We ran RPBE on the neutral Si vacancy (VSi) (site 5 of 6) in Ge4Si3 [#8] (42-atom supercell, Ge-rich conditions) (remark: doubtful: it includes the strain energy of another functional's geometry) and found that its E_form is 1.95 eV.

When a neutral Te vacancy (site 2 of 3) in As2Sb2Se3Te3 [Cm] (30-atom cell, from the pure elements) is calculated with SevenNet-l3i5 (machine-learned potential) (remark: doubtful: it includes the strain energy of another functional's geometry), the E_form is 0.52 eV.

When the neutral H vacancy (VH) (site 2 of 2) in KNaH2S2 [#6] (relative to the pure elements, supercell of 36 atoms) is calculated with LDA (remark: doubtful: it includes the strain energy of another functional's geometry), the E_form is 1.82 eV.

When the neutral S vacancy (VS) (next to 2 Cd and 2 Mg) in MgCd5S3Te3 [#6] (relative to the pure elements, supercell of 24 atoms) is calculated with PBEsol (remark: doubtful: it includes the strain energy of another functional's geometry), the E_form is 3.44 eV.